Simulation summary

Q: What does LDA give for niggliite (PtSn)?
A: The N(E) within ~0.4 eV of EF is 0.374 states/eV per atom.

Q: What does r2SCAN give for SrSnN2O8 [C2/m] (remark: without LO-TO splitting)?
A: The highest optical phonon frequency at Γ is 1095 cm^-1.

Task: estimate the WC result for titanium orthosilicate [Pmc2_1] (remark: doubtful: it includes the strain energy of another functional's geometry).
Answer: enthalpy of formation -2.9 eV per atom

Q: What does PET-OMat-S (machine-learned potential) give for LaRhGa [Amm2]?
A: The Hill shear modulus is 22.21 GPa, the Young's modulus (Voigt–Reuss–Hill average) is 60.86 GPa, the ω_max(Γ) of the simulation cell is 216.0 cm^-1, the Poisson's ratio (Hill) is 0.370, the longitudinal sound speed in the polycrystalline material is 3.777 km/s and the shear sound speed (polycrystalline) is 1.715 km/s.

Task: estimate the PET-OMAD-S (machine-learned potential) result for Mo3W5 [I-4m2].
Answer: B0 283 GPa

Measurements on SrIn2O4 (tunnel structure, Pnma) find a band gap of 3.6 eV.
Task: estimate the BLYP result for strontium indate [Fd-3m].
Answer: calculated smallest direct gap 1.968 eV

Q: What does PBEsol give for AgLi2PS4 [I-42m] (+2.25% [100]/[001] shear strain) (remark: without LO-TO splitting)?
A: The highest optical phonon frequency at Γ is 523 cm^-1.

Task: estimate the LDA result for CsYCdI6 (cesium yttrium cadmium iodide) [P312].
Answer: average electron effective mass 0.56 mₑ